1. Mn₄N (space group Pm3̄m), +1.6% strain along the [111] axis, no transverse cell relaxation: DFT (LDA) average DOS within approximately ±0.2 eV of the Fermi level 0.943 states/eV per atom, spin polarization ratio near the Fermi energy 55.89 %, largest local spin magnetic moment μ_spin 2.698 μB, strain energy 3.793 meV atom⁻¹, σ (uniaxial, tension positive) 7.632 GPa [expt.: unstrained Mn4N (Pm-3m): ordered moment = 3.8 μB (for Mn, 1a site)]
2. TiNb₄ (space group C2/m): HSEsol V/N 17.3 Å^3/atom